gaseous IrCl2(OH), name: dichloro(hydroxo)iridium by CCSD(T)//ωB97X-D3(BJ) (remark: not checked against measurements) => negative-ion vertical detachment energy 3.29 eV
gaseous Mo(NH2), name: amidomolybdenum by r2SCAN-D4//ωB97X-D3(BJ) (remark: not checked against measurements) => negative-ion vertical detachment energy 0.39 eV
gaseous ZnEt2(NCMe), name: (acetonitrile)diethylzinc by r2SCAN-D4//ωB97X-D3(BJ) (remark: not checked against measurements; the ion is at best metastable) => negative-ion vertical detachment energy 1.52 eV
gaseous Ti(OiPr), name: isopropoxotitanium by r2SCAN-D4//ωB97X-D3(BJ) (remark: not checked against measurements) => negative-ion vertical detachment energy 0.62 eV
gaseous HfH2F, name: fluorodihydridohafnium by PBE0-D3(BJ)//ωB97X-D3(BJ) (remark: not checked against measurements) => negative-ion vertical detachment energy 0.71 eV
gaseous Co(C2Me2)(CO)(NO), name: (2-butyne)(carbonyl)(nitrosyl)cobalt by B2GP-PLYP-D3(BJ)//ωB97X-D3(BJ) (remark: not checked against measurements; not a one-electron transition, so may not be a spectrum's first strong band) => negative-ion vertical detachment energy 1.14 eV
gaseous CoEt(CO)3, name: tricarbonyl(ethyl)cobalt by r2SCAN-D4//ωB97X-D3(BJ) (remark: not checked against measurements) => anion VDE (rearranged anion structure) 2.49 eV
gaseous VOF2, name: difluorooxovanadium by B2GP-PLYP-D3(BJ)//ωB97X-D3(BJ) (remark: not checked against measurements; spin-contaminated) => negative-ion vertical detachment energy 3.21 eV
gaseous RhCp(PMe3), name: (cyclopentadienyl)(trimethylphosphine)rhodium by B2GP-PLYP-D3(BJ)//ωB97X-D3(BJ) (remark: not checked against measurements) => negative-ion vertical detachment energy 1.32 eV
gaseous CrO2F, name: fluorodioxochromium by ωB97M-V//ωB97X-D3(BJ) (remark: not checked against measurements; spin-contaminated) => negative-ion vertical detachment energy 3.74 eV
gaseous C2F5CH2OH, name: 2,2,3,3,3-pentafluoro-1-propanol by ωB97M-V//ωB97X-D3(BJ) (remark: not checked against measurements; spin-contaminated) => anion VDE (anion is a weakly bound complex of fragments) 4.56 eV
gaseous 2-C4F8, name: (E)-octafluoro-2-butene by PBE0-D3(BJ)//ωB97X-D3(BJ) (remark: not checked against measurements; the ion is twisted about the double bond) => negative-ion vertical detachment energy 2.63 eV
gaseous Cu(acac)(NH3), name: (acetylacetonato)(ammine)copper by r2SCAN-D4//ωB97X-D3(BJ) (remark: not checked against measurements; the ion is at best metastable) => anion VDE (anion is a weakly bound complex of fragments) 1.33 eV
gaseous SnMe3(CF3), name: trimethyl(trifluoromethyl)tin by ωB97M-V//ωB97X-D3(BJ) (remark: not checked against measurements; the ion is at best metastable) => negative-ion vertical detachment energy 1.61 eV
gaseous ZrCl(OMe), name: chloro(methoxo)zirconium by CCSD(T)//ωB97X-D3(BJ) (remark: not checked against measurements) => negative-ion vertical detachment energy 1.20 eV
gaseous TaMe2, name: dimethyltantalum by ωB97M-V//ωB97X-D3(BJ) (remark: not checked against measurements; a ground state's spin is unsure; spin-contaminated) => negative-ion vertical detachment energy 0.56 eV
gaseous ZrF(OH), name: fluoro(hydroxo)zirconium by ωB97M-V//ωB97X-D3(BJ) (remark: not checked against measurements) => negative-ion vertical detachment energy 0.93 eV
gaseous AlCl3(thf), name: trichloro(tetrahydrofuran)aluminium by r2SCAN-D4//ωB97X-D3(BJ) (remark: not checked against measurements; the ion is at best metastable) => anion VDE (anion is a weakly bound complex of fragments) 2.93 eV
gaseous Se(iPr)2, name: diisopropylselenium by ωB97M-V//ωB97X-D3(BJ) (remark: not checked against measurements; spin-contaminated; the ion is at best metastable) => anion VDE (anion is a weakly bound complex of fragments) 1.99 eV
gaseous RuCl(NH2), name: amidochlororuthenium by CCSD(T)//ωB97X-D3(BJ) (remark: not checked against measurements; not a one-electron transition, so may not be a spectrum's first strong band) => negative-ion vertical detachment energy 2.03 eV
gaseous Ru(allyl), name: (allyl)ruthenium by ωB97M-V//ωB97X-D3(BJ) (remark: not checked against measurements; a ground state's spin is unsure; spin-contaminated; lacks the spin-orbit correction; not a one-electron transition, so may not be a spectrum's first strong band) => negative-ion vertical detachment energy 0.28 eV
gaseous Fe(acac), name: (acetylacetonato)iron by B2GP-PLYP-D3(BJ)//ωB97X-D3(BJ) (remark: not checked against measurements) => negative-ion vertical detachment energy 0.61 eV
gaseous Ru(dmae), name: (2-dimethylaminoethoxo)ruthenium by B2GP-PLYP-D3(BJ)//ωB97X-D3(BJ) (remark: not checked against measurements; not a one-electron transition, so may not be a spectrum's first strong band) => negative-ion vertical detachment energy 0.61 eV
gaseous BCl3(OMe2), name: trichloro(dimethyl ether)boron by r2SCAN-D4//ωB97X-D3(BJ) (remark: not checked against measurements; not a one-electron transition, so may not be a spectrum's first strong band) => anion VDE (anion is a weakly bound complex of fragments) 4.76 eV
gaseous RuF2(CO)2, name: dicarbonyldifluororuthenium by B2GP-PLYP-D3(BJ)//ωB97X-D3(BJ) (remark: not checked against measurements) => negative-ion vertical detachment energy 4.69 eV
gaseous SiF3(NEt2), name: (diethylamino)trifluorosilane by ωB97M-V//ωB97X-D3(BJ) (remark: not checked against measurements; the ion is at best metastable) => negative-ion vertical detachment energy 1.61 eV
gaseous FeF(CO)3, name: tricarbonylfluoroiron by B2GP-PLYP-D3(BJ)//ωB97X-D3(BJ) (remark: not checked against measurements; spin-contaminated) => negative-ion vertical detachment energy 2.29 eV
gaseous SiH2F2, name: difluorosilane by CCSD(T)//ωB97X-D3(BJ) (remark: not checked against measurements; the ion is at best metastable) => negative-ion vertical detachment energy 1.50 eV
gaseous CF3CH=CHF, name: (E)-1,3,3,3-tetrafluoropropene by PBE0-D3(BJ)//ωB97X-D3(BJ) (remark: not checked against measurements; the ion is at best metastable) => negative-ion vertical detachment energy 1.07 eV
gaseous LaCp, name: (cyclopentadienyl)lanthanum by CCSD(T)//ωB97X-D3(BJ) (remark: not checked against measurements; spin-contaminated) => negative-ion vertical detachment energy 0.75 eV
gaseous c-C5F8, name: octafluorocyclopentene by r2SCAN-D4//ωB97X-D3(BJ) (remark: not checked against measurements) => negative-ion vertical detachment energy 2.25 eV
gaseous HfF4(PMe3), name: tetrafluoro(trimethylphosphine)hafnium by ωB97M-V//ωB97X-D3(BJ) (remark: not checked against measurements; the ion is at best metastable) => negative-ion vertical detachment energy 0.70 eV